Task: estimate the GGA-PBEsol result for the band of the Si-O stretch of O bonded to Si and Zr (mixed with the Zr-O stretch of O bonded to Si and Zr; one mode per cell) at the reacting site after the step O-SiMe3* + ZrCl4 → O-ZrCl3* + SiMe3Cl (earlier: SiMe3(NMe2) binds at O-H and loses NMe2 as HNMe2) on Q³ α-cristobalite SiO2(101) surface (4.9 SiOH nm⁻²) (A_cell = 1.6 nm²) (remark: not checked against measurements; the product may have lower forms).
Answer: integrated IR absorption intensity per cell, polarised along the surface normal 420 km/mol